* the reaction MoH2Cp2* → MoH2(Cp)* + (Cp)* on Mo(321) precovered with 1.8 (Cp) per nm², 1.67 nm² cell: harmonic transition-state theory on optB88-vdW//rev-vdW-DF2 (remark: the same calculation in rev-vdW-DF2 missed its lab check on clean surfaces' barriers; the barrier may be far too high, as the path may not begin at the reactant's lowest pose; any barrier to entering the layer is left out; may be too fast, as any rise to the separated fragments isn't counted) log10 of the reaction probability per collision from the gas (300 °C, if the layer doesn't block it) 0.0
* decomposition of surface-bound HCOOH to surface-bound HCOO and H on Rh(111) with 3.0 coadsorbed CH$_{2}$CHCH$_{2}$ per nm², cell cross-section 1.01 nm^2: harmonic transition-state theory on r2SCAN+rVV10//rev-vdW-DF2 (remark: the same calculation in rev-vdW-DF2 missed its lab check on clean surfaces' barriers; any barrier to entering the layer is left out; the slab's lower magnetic state isn't used) log10 of the reaction probability per collision from the gas (300 °C, if the layer doesn't block it) 0.0